First-principles data

| formula | space group | functional | electronic density of states near the Fermi level (within about 0.2 eV) [states/eV per atom] | avg. Fermi velocity vF [10⁵ m/s] |
|---|---|---|---|---|
| cubic intermetallic MgScPtAu | F-43m, No. 216 | rSCAN | 0.471 | 8.281 |